First-principles data

compound & symmetry & case & theory & quadrupole coupling eQVzz/h of ⁶⁹Ga [MHz] & net spin on the atom (in its Voronoi cell) [electrons] \\
\hline
wurtzite GaN & P6₃mc & vacancy–In defect pair (V_N–In_Ga), charge +2, spin 1/2, about Cs symmetry, nucleus: Ga with 4 N at 1.92 to 1.99 Å, 6.33 Å from the atom with the most spin, mean of 2 alike & r²SCAN on HSE06 geometries & 14.4 & 0.003 \\
monoclinic Ga₂O₃ & - & Si–Be defect pair (Si_Ga–Be_Ga), charge +1, spin 1/2, on the Ga site with 4 O at a mean 1.84 Å and the Ga site with 4 O at a mean 1.84 Å, about Cs symmetry, nucleus: Ga with 4 O at 1.83 to 1.89 Å, 4.37 Å from the atom with the most spin & r²SCAN on HSE06 geometries & 19.4 & -0.001 \\